Q: What does HSE06 hybrid DFT give for La2IrNi4Sb3 (#115)?
A: The density of states within about 0.4 eV of the Fermi level is 0.611 states/eV per atom.

Q: What does r2SCAN meta-GGA give for a neutral vacancy on the tin sublattice (6-fold site) in LaIr6Sn4 (#187) (33-atom simulation cell)?
A: The density of states within about 0.4 eV of the Fermi level is 0.534 states/eV per atom.

Q: What does r²SCAN+SOC give for Au2Ag7 (P-62m)?
A: The density of states within about 0.4 eV of the Fermi level is 0.262 states/eV per atom.

Task: estimate the GGA-PBEsol result for a gallium atom occupying an aluminum lattice site (site 1 of 3) in Y2Au3Al4Sn (#21) (sublattice concentration 1/12) (remark: doubtful: it relaxed to a cell whose proportions differ from the given one's by over 8%).
Answer: density of states within about 0.4 eV of the Fermi level 0.315 states/eV per atom

Q: What does HISS give for Ge substituting for Sn in AuIn3SnSb (Pmm2) (1 in 4)?
A: The density of states within about 0.4 eV of the Fermi level is 0.399 states/eV per atom.

Task: estimate the rev-vdW-DF2 result for a neutral vacancy on the yttrium sublattice (next to 3 S and 3 Se) in Y3SeS2 (#164) (24-atom simulation cell).
Answer: density of states within about 0.4 eV of the Fermi level 0.389 states/eV per atom

Task: estimate the r²SCAN+D3(BJ)-ATM result for neutral hydrogen in an interstitial position in Sc5Ge3 (#69) (32-atom simulation cell).
Answer: density of states within about 0.4 eV of the Fermi level 0.907 states/eV per atom

Task: estimate the HISS result for Y21Se12Cl2 (P-1) (middle pair).
Answer: density of states within about 0.4 eV of the Fermi level 0.561 states/eV per atom